Calculated properties

A Cl atom (bonded to Ti) of intact adsorbed TiCl4 on bare amorphous InGaZnO4 (coverage 0.86 per nm²) was studied in r²SCAN ΔSCF on r²SCAN+rVV10 geometries (remark: its lab check passed, but had no case like this; one small patch, and a learned potential made the glass), where its binding energy Eb of the chlorine 2p3/2 level with respect to the vacuum level of the surface without adsorbates (calibrated to one measured line) equals 204.21 eV.
The reaction Si-C + HF → Si-F + H-C of one molecule with one Si-C bond in amorphous silicon oxycarbide with 9% C and no H (modelled as Si42C10O64) (at one 1.89 Å bond picked as typical, with the attacked Si bonded to 2 O and 2 C, and the leaving C to 4 Si at angles of 82°, 112° and 120° to the bond, at the transition state) was studied in r²SCAN+rVV10 (remark: the glass is a bond-switching model), where its imaginary wavenumber ν̃‡ with the spectator glass atoms fixed equals 962 1/cm, its distance of the departing carbon atom from the attacked silicon atom equals 2.12 angstrom, its d(Si–F) between the attacked atom and the F from the molecule equals 1.95 angstrom, its F(molecule)–H(transferred) distance equals 1.19 angstrom and its d(C_leaving–H_transferred) equals 1.39 angstrom.